We ran r²SCAN on Zr6FePt2 in Amm2 and found that its E$_{form}$ is -0.5 eV per atom. We ran r2SCAN+U on Cd1 Fe1 O8 S2 in No. 12 and found that its E$_{form}$ is -1.6 eV per atom. We ran r2SCAN+rVV10 on Br8 Cs1 In2 Li1 in No. 155 and found that its E$_{form}$ is -1.3 eV per atom. When Ir3 La2 Pd1 Sn4 in No. 115 is calculated with r²SCAN, the E$_{form}$ is -0.7 eV per atom. We ran r²SCAN on Cs1 O5 Pu1 Sr2 in No. 71 and found that its E$_{form}$ is -2.9 eV per atom. When InMo4Se8 in F-43m is calculated with r²SCAN, the E$_{form}$ is -0.7 eV per atom. When Au1 Ge4 Pt2 in No. 12 is calculated with r²SCAN, the E$_{form}$ is -0.2 eV per atom. When Ga2 Po4 Zn1 in No. 111 is calculated with r2SCAN+rVV10, the E$_{form}$ is -0.2 eV per atom. We ran r²SCAN on Ge5 Ti1 U3 in No. 193 and found that its E$_{form}$ is -0.5 eV per atom. We ran r²SCAN on LaCoZn in P-62m and found that its E$_{form}$ is -0.1 eV per atom. We ran r²SCAN on B4 Ho1 Os1 in No. 55 and found that its E$_{form}$ is -0.7 eV per atom. When Fe1 Mg2 O3 in No. 8 is calculated with r2SCAN+U, the E$_{form}$ is -2.5 eV per atom. We ran r²SCAN on Zr2NiSn in P21/m and found that its E$_{form}$ is -0.5 eV per atom. We ran r²SCAN on YScPt2 in Amm2 and found that its E$_{form}$ is -1.3 eV per atom. We ran r2SCAN+rVV10 on Ba1 Ca2 Cl8 Sr1 in No. 10 and found that its E$_{form}$ is -2.8 eV per atom. We ran r²SCAN on In5 Rh2 in No. 12 and found that its E$_{form}$ is -0.4 eV per atom. When Hf1 Na2 Se6 U2 in No. 12 is calculated with r2SCAN+rVV10, the E$_{form}$ is -1.5 eV per atom. When Al1 Ga2 Hf2 in No. 12 is calculated with r²SCAN, the E$_{form}$ is -0.5 eV per atom. When K2 O1 P2 Sc2 in No. 139 is calculated with r²SCAN, the E$_{form}$ is -1.7 eV per atom. We ran r2SCAN+rVV10 on Bi1 Ga1 Te1 in No. 6 and found that its E$_{form}$ is -0.2 eV per atom. We ran r²SCAN on Ag2Au2Bi in C2/m and found that its E$_{form}$ is 0.0 eV per atom. When Al2 N1 Rh1 Ti3 in No. 227 is calculated with r²SCAN, the E$_{form}$ is -1.1 eV per atom. When RbLiMnI4 in I-4 is calculated with r2SCAN+U+rVV10, the E$_{form}$ is -1.2 eV per atom. When Ag14 Si1 Zn1 in No. 38 is calculated with r²SCAN, the E$_{form}$ is 0.1 eV per atom. We ran r²SCAN on NbV2Ir3 in P4/mmm and found that its E$_{form}$ is -0.6 eV per atom. When Sc4PdGa3 in P4/mmm is calculated with r²SCAN, the E$_{form}$ is -0.7 eV per atom. We ran r2SCAN+U on Ag1 O12 Pu3 Rb2 in No. 166 and found that its E$_{form}$ is -2.1 eV per atom. We ran r²SCAN on Al1 Ga1 Pt1 Ru1 in No. 216 and found that its E$_{form}$ is -0.7 eV per atom. We ran r²SCAN on Nb4 Pt3 Rh1 in No. 123 and found that its E$_{form}$ is -0.6 eV per atom. We ran r²SCAN on Ga1 Ru2 Ti1 in No. 123 and found that its E$_{form}$ is -0.7 eV per atom. We ran r²SCAN on Co1 Cu1 Ga1 Hf1 in No. 216 and found that its E$_{form}$ is -0.3 eV per atom. We ran r²SCAN on Br1 In5 S5 in No. 31 and found that its E$_{form}$ is -0.7 eV per atom.